Computed values

## TiTa2NbC4 in P4/mmm, (110) surface, 6.6 Å film
r²SCAN+SOC results
workfunction: 3.46 eV

## MoZrS2Te2 in Cm, atomically thin sheet, 1-layer-thick film
rVV10 results
remark: doubtful
workfunction: 5.77 eV

## RhRuZr4 in P4/mmm, (101) face, 15.6 Å thick
r²SCAN+SOC results
workfunction: 3.01 eV

## RuLa in P63/mmc, (11-20) face, 7.3 Å thick
HISS results
workfunction: 3.17 eV

## rutile MoO2 in P42/mnm, (101) surface, 7.8 Å film
PBEsol results
remark: doubtful
workfunction: 4.01 eV
measured: MoO2 (P21/c): work function 5.9 eV (photoemission spectroscopy)

## Al3AgNi2 in P3m1, (11-20) face, 4.2 Å thick
HSE06 results
workfunction: 4.41 eV

## NiRh2Cs2S4 in Fmmm, (110) face, 7.6 Å thick
PBEsol results
workfunction: 3.77 eV

## Bi8AuNi3 in R-3, (0001) face, 11.2 Å thick
SG4 results
remark: doubtful: the cells may differ in a second way, such as a distortion that only some of them made, so their differences needn't come from the stated change
workfunction: 3.92 eV

## Au5Hf3 in P4/mmm, (110) face, 9.9 Å thick
r²SCAN+rVV10 results
workfunction: 4.54 eV

## Au2MnMg in Fm-3m, (110) face, 6.8 Å thick
HSE06 results
workfunction: 4.13 eV

## C54 TiGe2 in Fddd, (010) surface, 4.3 Å film
LDA results
workfunction: 4.68 eV

## Ru3Nb2Ti in P4/mmm, (101) face, 11.6 Å thick
r²SCAN+SOC results
workfunction: 4.13 eV

## NiTiSi2 in P4/nmm, (101) face, 9.8 Å thick
HSE06 results
workfunction: 4.84 eV

## Zn2Ca3Si4 in C2/m, (010) face, 4.1 Å thick
HSE06 results
remark: doubtful: the k-mesh, or the interpolation on it, may be too coarse
workfunction: 3.76 eV

## Al4FeLa in Pmma, (001) face, 6.9 Å thick
AM05 results
workfunction: 2.62 eV

## GaNb4Sb2 in I4/mcm, (101) face, 8.9 Å thick
HISS results
workfunction: 4.13 eV

## Al2NiNb in I-4m2, (100) face, 5.7 Å thick
MS1 results
workfunction: 4.22 eV

## Ru2Ta in I41/amd, (001) face, 12.0 Å thick
BEEF-vdW results
workfunction: 5.02 eV

## TiPt, (110) film, about 8 Å thick
r2SCAN results
workfunction: 4.29 eV

## TiW8 in I4/mmm, (110) surface, 13.4 Å film
r2SCAN results
workfunction: 4.89 eV

## Au6SrGe in R-3m, (11-20) face, 6.9 Å thick
r2SCAN results
workfunction: 4.67 eV

## MoAs2 in Cmc21, (110) face, 9.3 Å thick
r²SCAN+SOC results
workfunction: 4.93 eV

## CeCoC2 in Cc, (010) surface, 7.8 Å film
HISS results
remark: doubtful: this k-mesh is coarse for a metal
workfunction: 2.88 eV

## SnTaZrSe6 in Cm, atomically thin sheet, 2-layer
HSE06+D3(BJ) results
remark: doubtful
workfunction: 5.36 eV

## Ag2Pd7, (10-11) surface slab, parent-cubic {311} orientation, thickness of about 11 Å, with replacement of the outermost silver by cadmium
r2SCAN results
workfunction: 4.64 eV

## Pt3PdGe2 in Pmc21, (010) face, 15.2 Å thick
HSE06 results
workfunction: 4.85 eV

## NiVGe in Pnma, (110) face, 4.6 Å thick
HSE06 results
workfunction: 4.58 eV

## Mo4W2Ta2Ti in C2/m, (100) face, 12.8 Å thick
HSE06 results
workfunction: 4.30 eV

## Ga3PtRu2, (010) surface slab, approx. thickness: 13 Å, orientation: {110} (parent cubic basis)
r2SCAN results
workfunction: 4.75 eV

## Ir3Rh in P63/mmc, (0001) surface, 11.0 Å film
r²SCAN+rVV10 results
workfunction: 5.65 eV

## La2NiCuO6, (11-20) film, about 11 Å thick, with N for the outermost O
r2SCAN results
remark: doubtful
workfunction: 5.18 eV

## AgScGe in P-62m, (10-10) face, 19.7 Å thick
r2SCAN results
workfunction: 3.77 eV